DFT results

Q: What does TASK give for W2Ta3Ni [Cm, #8]?
A: The electronic DOS in a window of about ±0.2 eV centered on the Fermi energy is 0.711 states/eV per atom.

Q: What does hybrid DFT (HSE06) give for CaFeIrGe2 [I-4m2] (+1.5% biaxial strain in the (100) plane)?
A: The electronic DOS in a window of about ±0.2 eV centered on the Fermi energy is 0.290 states/eV per atom, the spin polarization ratio near the Fermi energy is 18.93 % and the largest atomic spin magnetic moment is 3.223 μB.

Q: What does DFT-PBEsol give for UNi4In [F-43m, #216]?
A: The electronic DOS in a window of about ±0.2 eV centered on the Fermi energy is 1.450 states/eV per atom, the largest atomic spin magnetic moment is 0.026 μB and the spin polarization ratio near the Fermi energy is 25.19 %.

Task: estimate the DFT-PBEsol result for Ba2PtO2F2 [I4/mmm, #139] (-1.2% (110) biaxial strain).
Answer: electronic DOS in a window of about ±0.2 eV centered on the Fermi energy 0.421 states/eV per atom, strain energy 2.539 meV per atom and mean in-plane stress σ∥ (positive = tensile) -1.772 GPa

Task: estimate the hybrid DFT (HSE06) result for Co2PtNi [Pmmm].
Answer: electronic DOS in a window of about ±0.2 eV centered on the Fermi energy 0.488 states/eV per atom, spin polarization ratio near the Fermi energy -57.63 % and largest atomic spin magnetic moment 2.236 μB

Task: estimate the DFT (r2SCAN) result for CaAg6Sn2 [P4/mmm, #123].
Answer: electronic DOS in a window of about ±0.2 eV centered on the Fermi energy 0.240 states/eV per atom

Task: estimate the DFT-PBEsol result for MoCr3Al2C2 [P3m1, #156] (+0.5% (10-10) biaxial strain).
Answer: electronic DOS in a window of about ±0.2 eV centered on the Fermi energy 0.765 states/eV per atom, strain energy 0.796 meV per atom and mean in-plane stress σ∥ (positive = tensile) 2.139 GPa

Task: estimate the DFT (r2SCAN) result for Mn2MoN [P-6m2, #187].
Answer: electronic DOS in a window of about ±0.2 eV centered on the Fermi energy 0.782 states/eV per atom, average band velocity magnitude at EF 2.790 10⁵ m/s, spin polarization ratio near the Fermi energy -20.47 % and largest atomic spin magnetic moment 2.135 μB

Task: estimate the DFT-PBEsol result for MoCu3 [Fm-3m].
Answer: electronic DOS in a window of about ±0.2 eV centered on the Fermi energy 0.775 states/eV per atom and average band velocity magnitude at EF 2.544 10⁵ m/s

Task: estimate the DFT (LDA) result for TiTaNbN3 [P3m1, #156] (under an applied pressure of 9 GPa).
Answer: electronic DOS in a window of about ±0.2 eV centered on the Fermi energy 0.427 states/eV per atom

Q: What does GFN1-xTB (tight binding) give for InB3N3P [Imm2, #44] (remark: doubtful: it relaxed to a cell whose proportions differ from the given one's by over 8%)?
A: The electronic DOS in a window of about ±0.2 eV centered on the Fermi energy is 0.358 states/eV per atom.

Q: What does TPSS give for Rh2Pd3 [R-3m, #166] (under uniaxial strain of +1.6% in the [1-100] direction)?
A: The electronic DOS in a window of about ±0.2 eV centered on the Fermi energy is 1.733 states/eV per atom.

Task: estimate the OFR2 result for Au2InSn [Pmmn] (started as Pmmn).
Answer: electronic DOS in a window of about ±0.2 eV centered on the Fermi energy 0.318 states/eV per atom

Q: What does mBEEF give for Ti2W2Co2NiPt [Cmmm] (-0.5% biaxial strain in the (001) plane)?
A: The electronic DOS in a window of about ±0.2 eV centered on the Fermi energy is 0.878 states/eV per atom.

Q: What does HISS give for Hf3SiO [Cmcm] (on the lattice of Ti3SiO)?
A: The electronic DOS in a window of about ±0.2 eV centered on the Fermi energy is 0.171 states/eV per atom.

Task: estimate the MS-B86bl result for Ta3Bi4 [I4/mmm] (on the lattice of Ta3Sb4).
Answer: electronic DOS in a window of about ±0.2 eV centered on the Fermi energy 0.506 states/eV per atom

Q: What does DFT (LDA) give for TiRuAs [P-62m, #189]?
A: The electronic DOS in a window of about ±0.2 eV centered on the Fermi energy is 0.778 states/eV per atom.

Q: What does DFT (r2SCAN) give for Pd4In3Sn2Sb [P3m1, #156]?
A: The electronic DOS in a window of about ±0.2 eV centered on the Fermi energy is 0.328 states/eV per atom.

Q: What does DFT (r2SCAN) give for La4NiAg2Ga [R-3m, #166]?
A: The electronic DOS in a window of about ±0.2 eV centered on the Fermi energy is 0.707 states/eV per atom.

Q: What does AM05 give for inverse perovskite Sc3InN?
A: The electronic DOS in a window of about ±0.2 eV centered on the Fermi energy is 0.487 states/eV per atom.

Q: What does DFT-PBEsol give for Hf4InC2Sb [P-6m2, #187] (under an applied pressure of 7.5 GPa) (remark: doubtful: the average over energy may be far from the value at the Fermi level itself, and can even change the other way)?
A: The electronic DOS in a window of about ±0.2 eV centered on the Fermi energy is 0.317 states/eV per atom.

Q: What does hybrid DFT (HSE06) give for Mn2CrSiS6 [R3, #146] (in the unit cell of Mn2CrGeS6)?
A: The electronic DOS in a window of about ±0.2 eV centered on the Fermi energy is 0.209 states/eV per atom, the spin polarization ratio near the Fermi energy is 100 % and the largest atomic spin magnetic moment is 4.370 μB.

Q: What does vdW-DF-cx give for Zr4Co4AlSn [C2/m, #12]?
A: The electronic DOS in a window of about ±0.2 eV centered on the Fermi energy is 1.047 states/eV per atom.

Task: estimate the DFT (LDA) result for TaIr [Pnma, #62] (in the unit cell of TaCo).
Answer: electronic DOS in a window of about ±0.2 eV centered on the Fermi energy 0.477 states/eV per atom